Formula; Space group; Functional; Remark; E_form [eV per atom]; measured
tetragonal Tl2GeTe; I-42d; PET-OMat-S (machine-learned potential); -; 0.05; -
orthorhombic Hf2ZrCo4Ge2Si2; Immm; r2SCAN+rVV10; -; -0.72; -
MgNb2C; R3m; r2SCAN+rVV10; -; -0.35; -
LuLiO2; P63/mmc; WC; -; -2.84; -
tetragonal xenon(IV) fluoride; I4/m; rVV10; -; -0.77; XeF4 (solid, P21/c): formation enthalpy = -261.5 kJ/mol (298 K)
trigonal VTaCS2; P3m1; r2SCAN+rVV10; -; -1.02; -
tetragonal Al7N2P5; I-4m2; LAK; -; -0.76; -
rhombohedral Ge4Si3; R3m; DFT-r2SCAN; -; 0.01; -
cubic intermetallic CaLaIn4; F-43m; RPA@r2SCAN; -; -0.42; -
Pt5SnP; P4/mmm; MACE-MPA-0 (machine-learned potential); -; -0.42; -
Tl5AuO2Se; P4/mmm; WC; doubtful: it includes the strain energy of another functional's geometry; -0.19; -
trigonal LaTiAl2O6 (lanthanum titanium aluminum oxide); P-3m1; DFT-PBEsol; -; -2.96; -
La2BiAlO6; I4/m; DFT-HSE06; -; -2.71; -
monoclinic C7H3F2As; P21/m; PET-MAD-S 1.6+D3(BJ) (machine-learned potential); doubtful: it relaxed to a cell whose proportions differ from the given one's by over 8%; -0.11; -
tetragonal ordered Cs0.5Rb0.5ZnBi; P4mm; mBEEF; doubtful: it includes the strain energy of another functional's geometry; -0.28; -
trigonal In2B2N3As; P3m1; DFT-HSE06; doubtful: it includes the strain energy of another functional's geometry; 0.21; -
trigonal CdGeTeO6; P-31m; MACE-MPA-0 (machine-learned potential); -; -1.28; -
tetragonal intermetallic Ba2Pt3CuSn4; P-4m2; DFT-HSE06; -; -0.78; -
Cu5GaAl4; P4/mmm; DFT-r2SCAN; -; -0.13; -
cubic Ti6In2O (titanium indium oxide); Fm-3m; DFT-PBEsol; -; -0.81; -
monoclinic intermetallic SrPtAl2; P21/m; DFT-PBEsol; -; -0.80; -
trigonal SrPb2Te3 (strontium lead telluride); P-3m1; DFT-r2SCAN; -; -1.00; -
monoclinic ordered Cs2Mg0.5Cd0.5Si; C2/m; PET-MAD-S 1.6+D3(BJ) (machine-learned potential); -; -0.04; -
rhombohedral Co4Ga3Ge (cobalt gallium germanide); R3; DFT (LDA); doubtful: it includes the strain energy of another functional's geometry; -0.32; -
cubic ZrRuFeGe (zirconium ruthenium iron germanide); F-43m; RPA@r2SCAN; -; -0.44; -
CsInZnSe2; Cmme; DFT-HSE06; -; -0.75; -
trigonal Rb2CuCrI6 (rubidium copper chromium iodide); P-3m1; SevenNet-l3i5 (machine-learned potential); -; -0.88; -
tetragonal ordered InP0.2As0.8; I4/mmm; LAK; doubtful: it includes the strain energy of another functional's geometry; -0.06; -
KH3Cu2S2O10; C2/m; DFT-r2SCAN; -; -1.38; -
rhombohedral BaLi4Sb2 (barium lithium antimonide); R-3m; N12; -; -0.61; -
orthorhombic ordered PbSn2Cd0.5Hg0.5Te4; Fmmm; DFT-PBEsol; -; -0.27; -
trigonal intermetallic FeCoAl; P3m1; DFT-PBEsol; -; -0.38; -